Simulation summary

Q: What does DFT-r2SCAN give for the iron aluminum silicide Fe2AlSi (space group P4/mmm, No. 123) (-3.6% (100) biaxial strain, out-of-plane dimension fixed)?
A: The calculated band gap is 0.00 eV.